Simulation summary

CdGaSbTe [R3m] (+2.25% biaxial strain in the (0001) plane) was studied in r2SCAN, where its total energy per atom referenced to zero strain equals 8.703 meV/atom and its ⟨σ_∥⟩ (tension positive) equals 1.829 GPa.
Within r2SCAN, As5 B1 Ga4 [I-4m2] (-1% uniaxial strain parallel to [100]) is found to have a total energy per atom referenced to zero strain of 0.911 meV/atom and an applied uniaxial stress (σ > 0 for tension) of -1.416 GPa.
RbCeS2 [R-3m] (+2.4% uniaxial strain along [1-100], other dimensions held) was studied in MACE-MPA-0 (machine-learned potential), where its total energy per atom referenced to zero strain equals 3.352 meV/atom and its applied uniaxial stress (σ > 0 for tension) equals 1.469 GPa.
trirutile-type MgTa2O6 (+0.8% uniaxial strain parallel to [110]) was studied in PBEsol, where its total energy per atom referenced to zero strain equals 0.797 meV/atom and its applied uniaxial stress (σ > 0 for tension) equals 2.789 GPa.